CaAl2Si2 [P63/mmc], neutral vacancy on the Ca sublattice, 30-atom host supercell
functional: MS0
average DOS within approximately ±0.4 eV of the Fermi level: 0.220 states/eV per atom

MoCrC [P3m1], neutral Cr vacancy, 27-atom cell
functional: r²SCAN
avg. 1NN radial relaxation around the defect (+ outward, − inward): -0.017 Å
maximum host-atom displacement: 0.048 Å

Al4Zr2C5 [C2/m]
functional: r²SCAN+SOC
average DOS within approximately ±0.4 eV of the Fermi level: 0.153 states/eV per atom

Sc2AgAl2 [P4/mbm], Cd-for-Ag substitution, sublattice concentration 1/6
functional: HSEsol
average DOS within approximately ±0.4 eV of the Fermi level: 0.501 states/eV per atom

Sr5Sn2 [C2/c], (001) surface, 8.4 Å film
functional: r²SCAN
remark: doubtful: the gap is so narrow that the bands may be crossed or inverted
calculated direct gap E_g,dir: 0.194 eV

Ca3PtAl3Sn2, (10-10) film, about 12 Å thick (on the ordered crystal's own axes)
functional: r²SCAN
average DOS within approximately ±0.2 eV of the Fermi level: 0.447 states/eV per atom

ordered CoNi3Si0.5Ge1.5 [Pm], neutral vacancy on the Co sublattice (next to 5 Ge and 8 Ni), 24-atom host supercell, chemical potentials taken from the elemental phases
functional: PET-OMat-S (machine-learned potential)
E_f: 0.35 eV

LN-type ZnSnO3, Cd-for-Sn substitution, sublattice concentration 1/8
functional: PBE0
calculated largest gap near E_F: 1.871 eV
calculated energy of the lowest unoccupied state relative to the highest occupied state: 1.792 eV
net spin magnetisation per cell: 2 Bohr magnetons
maximum atom-resolved spin moment: 0.390 Bohr magnetons
lab value: undoped ZnSnO3 (R3c): band gap 3.4 eV

TiAg4 [I4/m], (100)-oriented surface, t_film = 6.4 Å
functional: GGA-PBEsol
specific surface energy: 1.81 J/m^2

Sr2OTe [Cmcm], (110)-oriented surface, t_film = 16.2 Å
functional: GGA-PBEsol
specific surface energy: 0.68 J/m^2

U2SbN2 [P-3m1]
functional: rev-vdW-DF2+SOC
magnetic moment per atom: 0.44 μB per atom

RbScS2 [R-3m], (11-20)-oriented surface, t_film = 7.6 Å
functional: GGA-PBEsol
ionization potential (IP): 4.50 eV

Pd7Ni [Fm-3m], Co-for-Ni substitution, sublattice concentration 1/4
functional: GGA-PBEsol
average DOS within approximately ±0.4 eV of the Fermi level: 1.565 states/eV per atom
spin polarisation near the Fermi level: -30.61 %
maximum atom-resolved spin moment: 2.228 Bohr magnetons

LaMnO3 [Pnma], Cd substituting for Mn, 1 in 8
functional: BEEF-vdW
net spin magnetisation per cell: 27 Bohr magnetons
maximum atom-resolved spin moment: 3.909 Bohr magnetons

ScNiC2, thin film exposing the (100) face, ca. 8 Å thick, outermost nickel exchanged for copper
functional: HISS
average DOS within approximately ±0.2 eV of the Fermi level: 0.248 states/eV per atom
spin polarisation near the Fermi level: 2.50 %
maximum atom-resolved spin moment: 0.133 Bohr magnetons

CaPd2PAs [I4mm]
functional: PET-OMat-S (machine-learned potential)
remark: without LO-TO splitting
highest optical phonon frequency at Γ: 327 cm-1

Ag2HgSiS4 [I-42m]
functional: DFT-LDA
formation energy: -0.42 eV per atom

LaNiAgSi2 [P4/nmm], (100)-oriented surface, t_film = 6.3 Å
functional: WC
remark: doubtful
average DOS within approximately ±0.2 eV of the Fermi level: 0.734 states/eV per atom

Au2Zn2In [I4/mmm], neutral Zn-on-In antisite defect, 25-atom host supercell, chemical potentials taken from the elemental phases
functional: r²SCAN+SOC
remark: doubtful: it includes the strain energy of another functional's geometry
E_f: 0.47 eV

TbAg2Si2 [I4/mmm], neutral vacancy on the Tb sublattice, 25-atom host supercell, chemical potentials taken from the elemental phases
functional: MACE-MPA-0 (machine-learned potential)
E_f: 3.93 eV

Nb2WTiC4 [R3m]
functional: r²SCAN
V/N: 10.7 Å^3/atom

Hf4Zr2AlAs2 [Amm2]
functional: DFT-LDA
remark: doubtful: it includes the strain energy of another functional's geometry
formation energy: -0.66 eV per atom

TlInF3 [C2/m], (110)-oriented surface, t_film = 4.2 Å
functional: r²SCAN+SOC
ionization potential (IP): 6.69 eV

Co2AlSi2 [P-3m1], Mg substituting for Co, 1 in 12
functional: DFT-LDA
remark: doubtful: it includes the strain energy of another functional's geometry
substitution energy: 3.30 eV

FrRb2Ag3As2 [R-3m], neutral F in an interstitial position, 32-atom host supercell
functional: r²SCAN
maximum host-atom displacement: 0.220 Å

VNiGa [I4mm], neutral vanadium-on-Ni antisite defect, 27-atom host supercell, chemical potentials taken from the elemental phases
functional: GGA-PBEsol
E_f: 1.08 eV

CdSr2Ca2O5 [Cm]
functional: SevenNet-l3i5 (machine-learned potential)
compression modulus: 93 GPa

Ca2ZnGa7 [P-4m2], neutral Ga-on-Ca antisite, 30-atom cell, from the pure elements
functional: DFT-LDA
remark: doubtful: it includes the strain energy of another functional's geometry
E_f: 2.75 eV

NbRh2Cu [P4/mmm], neutral Nb-on-Cu antisite defect, 32-atom host supercell
functional: GAM
average DOS within approximately ±0.4 eV of the Fermi level: 0.497 states/eV per atom

Mg4LaZn8 [C2/m]
functional: r²SCAN
lattice constant a: 10.72 Å
b-axis length: 9.357 Å
unit-cell parameter c: 5.199 Å

ordered Hf0.5Zr0.25Ti0.25N [R-3m], (11-20)-oriented surface, t_film = 4.7 Å
functional: optPBE-vdW
remark: doubtful: it includes the strain energy of another functional's geometry
specific surface energy: 2.92 J/m^2

FrLi2AgS2 [C2/m]
functional: GGA-PBEsol
formation energy: -0.81 eV per atom